Computed values

RhSbSe4 (C2/m, #12)
functional: r2SCAN+rVV10 and r2SCAN
average LO phonon energy: 19 meV

BiGaTeO6 (P312, #149)
functional: r2SCAN
average LO phonon energy: 56 meV

AgNb3O8 (Ibam)
functional: r2SCAN
average LO phonon energy: 66 meV

Cu2GaAlS4 (I-4)
functional: r2SCAN
average LO phonon energy: 46 meV

YInS2 (R3m, #160)
functional: r2SCAN+rVV10 and r2SCAN
average LO phonon energy: 25 meV

kyanite (Al2SiO5) (P-1)
functional: r2SCAN
average LO phonon energy: 104 meV

Ta2O5 (tantalum pentoxide) (Cm, #8)
functional: r2SCAN
average LO phonon energy: 74 meV

yttrium gallium garnet (Y3Ga5O12)
functional: r2SCAN
average LO phonon energy: 71 meV

SrSiAs2 (I-42d)
functional: r2SCAN+rVV10 and r2SCAN
average LO phonon energy: 20 meV

SrGa2Se2S2 (Cccm, #66)
functional: r2SCAN+rVV10 and r2SCAN
average LO phonon energy: 29 meV

NbOI3 (C2)
functional: r2SCAN+rVV10 and r2SCAN
average LO phonon energy: 46 meV

Ge2TeS2 (Cc, #9)
functional: r2SCAN+rVV10 and r2SCAN
average LO phonon energy: 27 meV